Simulation summary

* HgPbO3 in No. 148: r²SCAN formation energy -0.71 eV per atom